Simulation summary

1. HFeSe2 (Pnnm): DFT (LDA) mean density of states in a window of roughly ±0.2 eV centred on E_F 0.600 states/eV per atom, spin polarization near E_F 8.64 %, maximum site-projected spin moment 0.549 μ_B